Formula; Space group; System; Theory; Remark; Result
Si(111):H (1 H per topmost Si); -; ordered monolayer of the alkene C13H24 (Si-H* + R-CH=CH2 → Si-CH2CH2R*, R = undec-10-enyl), surface density 5.21 molecules per nm², 2 in each cell; rev-vdW-DF2; -; "number of gauche defects in the tails 0 per cell; average number of bonds formed with the substrate 1 per molecule; bond length ⟨r(C_mol–Si_surf)⟩ 1.92 angstrom"
(0001)-oriented α-Al2O3 with a hydroxylated surface, 15.3 bridge-bonded OH per nm²; -; reaction O-H* + VOCl3 → O-VOCl2* + HCl (first ligand exchange), 1.37 nm² surface cell; HSE06-D3(BJ)//r2SCAN+rVV10; "r2SCAN+rVV10 missed its lab check on barriers; a higher saddle may lie on the way; the path ends above the lowest product, and the step's own rise may be far lower; the saddle covers only a later part of the step"; energetic span of the reaction path, desorption included (largest rise from any state to a later one) 0.61 eV
α-cristobalite SiO2(101) with 4.9 single silanols per nm²; -; "reaction O-Sb(OEt)2* + H2O + H2O → O-Sb(OH)(OEt)* + EtOH + H2O (co-reactant's ligand exchange; following O-H* + Sb(OEt)3 → O-Sb(OEt)2* + EtOH; the grafted Sb is bonded to one O of the surface), 1.63 nm² cell"; RPBE//r2SCAN+rVV10; r2SCAN+rVV10 missed its lab check on barriers; "Ea from the adsorbed state 1.03 eV; apparent barrier referenced to separated reactants 0.40 eV; energy barrier of the reverse surface reaction, from adsorbed products 0.13 eV; energetic span of the reaction path, desorption included (largest rise from any state to a later one) 1.03 eV"
bixbyite-phase In2O3(111) after hydroxylation, with 3.4 OH/nm² in bridging positions; -; "surface O atom (bonded to 2 H and In; donating an H bond to O; 0.5 Å above the adsorbate-free surface's top heavy atom) beside reacted acetylacetone (enol) (split into C5H7O2 (on In) and H (on O)), coverage = 0.56/nm2"; PBEsol ΔSCF on r2SCAN+rVV10 geometries; other products may be lower; "binding energy Eb of the oxygen 1s level with respect to the vacuum level of the surface without adsorbates (calibrated to one measured line) 537.66 eV; ΔBE(O 1s) vs. the substrate peak 3.60 eV"
Ge-Si bond breaking by acid hydrolysis (H3O⁺, aqueous) in the GeH2(OH)-SiH3 cluster model of SiGe; -; 3 additional explicit water molecules, 1 M etchant, direct pathway without adduct formation; r2SCAN-D4/SMD//B3LYP-D4; "this method missed its lab check; the change with temperature is unreliable; probably too high, as the hydronium must stay beside the bond; ωB97M-V's barriers for Ge and SiGe are far above those from measured etch rates"; "log₁₀(k_TST/s⁻¹) per bond (80 °C, [etchant] = 1 M) -15.5; log₁₀(k_TST/s⁻¹) per bond (160 °C, [etchant] = 1 M) -12.1"
adjacent Nb_W–P_S complex in free-standing monolayer 2H-WS2; -; -; rev-vdW-DF2; such values missed their lab check; "acceptor level (0/-) above Ev 0.57 eV; acceptor level (0/-) below Ec 1.30 eV; (0/-1) charge transition level relative to the vacuum level -5.36 eV; double acceptor level (-/2-) above Ev 1.64 eV; double acceptor level (-/2-) below Ec 0.22 eV; (-1/-2) charge transition level relative to the vacuum level -4.29 eV"
amorphous In-Ga oxide (In:Ga = 1:5); -; "O atom (bonded to 1 In and 2 Ga; 2.99 Å from the defect) at an O vacancy holding one H (charge +1; as H on metal; the missing O was bonded to 1 In and 2 Ga; nearest metals Ga at 1.8 Å, In at 2.3 Å, Ga at 3.0 Å, Ga at 3.6 Å and Ga at 3.7 Å)"; HSE06 on r2SCAN geometries; "such values missed their lab check; a learned potential made the glass; includes a lasting rearrangement of the glass"; ¹⁷O quadrupole coupling C_Q (eQV_zz/h) 5.26 MHz
bare monoclinic HfO2(001); -; Cl atom (bonded to 2 Hf of the surface) of reacted SiCl4 (split into Cl3Si (on Hf and O) and Cl (on Hf)), coverage 0.95 per nm²; PBEsol ΔSCF on r2SCAN+rVV10 geometries; "not checked against measurements; the surface is metastable, as it has a lower form; includes a rearrangement of the slab; other products may be lower"; Cl 2p3/2 core-electron binding energy shift (ΔCEBE) relative to Cl bound to Si in an isolated SiCl4 molecule -1.98 eV
CH3OH* → CH2OH* + H* on Ru(0001) with 1.3 hfac ligands per nm² preadsorbed; -; 1.59 nm² cell, hfac: hexafluoroacetylacetonate; r2SCAN+rVV10//rev-vdW-DF2; "the same calculation in rev-vdW-DF2 missed its lab check on clean surfaces' barriers; the clean surface's cell may differ in width"; TS energy shift, covered minus clean surface, gas-referenced -0.31 eV
alpha-quartz GeO2; P3121; Al on Ge's site next to P on Ge's site, charge +1, spin 1/2, about C1 symmetry, nucleus: O with 1 Ge at 1.83 Å and 1 Al at 1.85 Å, with the most spin; r2SCAN on HSE06 geometries; "HSE06, which gave the structure, may spread the hole too far; in a test radical the isotropic part was over 25% off the all-electron value"; "¹⁷O isotropic hyperfine coupling constant -79.2 MHz; anisotropic part b of the ¹⁷O hyperfine interaction (A∥ = a_iso + 2b) -102 MHz"
the aqueous oxidation of the Si-Si bond of Si(AsH2)(SiH3)(OH)-SiH3 (a cluster model of silicon with arsenic) by H2O2; -; 3 further explicit waters, etchant at 1 mol/L, multistep oxidation; ωB97M-V/C-PCM//B3LYP-D4; "this method missed its lab check; the change with temperature is unreliable"; log₁₀(k_TST/s⁻¹) per bond (80 °C, [etchant] = 1 M) -2.1
hexagonal La2O3; P-3m1; Hf on La's site next to Hf on La's site, charge +1, spin 1/2, about C1 symmetry, nucleus: O with 1 Hf at 2.05 Å and 3 La at 2.39 to 2.46 Å, 2.05 Å from the atom with the most spin, mean of 2 alike; DD-PBE0 on HSE06 geometries; this charge is never the stable one; "¹⁷O isotropic hyperfine coupling constant -4.04 MHz; anisotropic part b of the ¹⁷O hyperfine interaction (A∥ = a_iso + 2b) -4.45 MHz; Voronoi spin population of the atom 0.068 electrons"